DFT results

C16H12O (P-1, triclinic)
functional: r2SCAN+rVV10 shifted to the HSE06 gap
static refractive index n(0): 1.84
ion-clamped dielectric constant: 3.39
refractive index at a wavelength of 589 nm: 1.90
long-wavelength birefringence: 0.408
optical birefringence at 589 nm: 0.478
Abbe no.: 18